Calculated properties

Within AM05, a Si substitutional on P (next to 4 Al) in In₂Al₅P₃As₄ (R3m, #160) (substitution level 1/9) (remark: doubtful: it includes the strain energy of another functional's geometry) is found to have a substitution energy of 2.3 eV. Within EAM (force field), WPtAg (P4/nmm, #129) is found to have a volume of 16 Å³/atom. Within rev-vdW-DF2, the (001) surface of InSn (Pmmn) (6.7 Å film) is found to have a density of states within about 0.2 eV of the Fermi level of 0.398 states/eV per atom. ZrCu₂In (Fm-3m, #225) was studied in r2SCAN, where its density of states within about 0.2 eV of the Fermi level equals 0.312 states/eV per atom and its mean Fermi velocity equals 7.336 10⁵ m/s. The (010) surface of Sc3TaNb2C6 (C2/m) (14.3 Å film) was studied in PBEsol, where its work function equals 3.8 eV. Neutral Ti on the Nb site in TiNbWRu (Pmmm, #47) (32 atoms per supercell, pure elements as reference) was studied in PBEsol, where its formation energy equals -0.3 eV. A neutral vacant O site (site 4 of 4) in BaSr₂Ti₃O₉ (P4/mmm, #123) (30 atoms per supercell, pure elements as reference) was studied in r2SCAN (remark: doubtful: the cell's symmetry or starting geometry may have kept it from a lower structure), where its formation energy equals 5.8 eV. Cr23C6 (Fm-3m) was studied in LDA, where its formation energy equals -0.1 eV/atom. In experiments on it, the formation enthalpy is -87.2 kcal/mol, or -0.13 eV/atom (298 K).